First-principles data

According to DFT (r2SCAN), monoclinic Cd2Mg3O5 (#11) has a volume of 10.8 Å³ per atom.

At the r²SCAN+U level, rhombohedral BaCoLaO6Ru (#146) shows an E_f of -2.38 eV per atom.

At the r²SCAN+rVV10 level, tetragonal As4Ba2Si (#122) shows a ρ of 5.00 g/cm3, a signed distance to the hull of all other phases (positive above) of -20 meV/atom and an E_coh per atom of 3.99 eV per atom.

According to DFT (r2SCAN), triclinic CaCuMgSe4V (#1) (remark: the magnetic order is undecided) has a largest atom-resolved magnetic moment of 1.91 Bohr magnetons, a saturation magnetization of 0.14 T and a ferromagnetic stabilization energy relative to the lowest competing magnetic order of 0.0 meV per magnetic atom.

At the r²SCAN+rVV10 level, hexagonal HgK2Sn (#194) shows a net spin moment of 0.00 Bohr magnetons per atom.

At the DFT (r2SCAN) level, the β-BiO4Ta (0 1 0) surface shows a VBM depth below vacuum of 5.79 eV.

According to hybrid DFT (HSE06), tetragonal Ag4O5Ru (#127) has a volume of 13.8 Å³ per atom.

At the G0W0@r²SCAN level, AlO(NO3) (P63/m) (start: r²SCAN) shows a smallest direct energy gap from single-shot GW with r²SCAN orbitals and eigenvalues of 7.98 eV and an offset of the smallest direct gap above the band gap in G0W0 starting from r2SCAN of 0.29 eV.

As measured, AlO4P (hexagonal, P3121) has a density of 2.59 g/cm³ (298 K). According to DFT (r2SCAN), tetragonal AlO4P (#115) has a ρ of 3.24 g/cm3, a signed distance to the hull of all other phases (positive above) of 203 meV/atom and an E_coh per atom of 5.71 eV per atom.

At the DFT (r2SCAN) level, trigonal Mn3NbTa2 (#164) shows a ρ of 12.12 g/cm3, a signed distance to the hull of all other phases (positive above) of 18 meV/atom, an E_coh per atom of 5.42 eV per atom and an electronic density of states at the Fermi level N(E_F) of 0.24 per eV per atom.

According to r²SCAN+rVV10, TcClF3 (Cmm2) has a ρ of 4.01 g/cm3, a signed distance to the hull of all other phases (positive above) of 23 meV/atom and an E_coh per atom of 4.15 eV per atom.

At the r²SCAN+U level, Fe3MoO6 (Ia-3) shows a ρ of 5.48 g/cm3.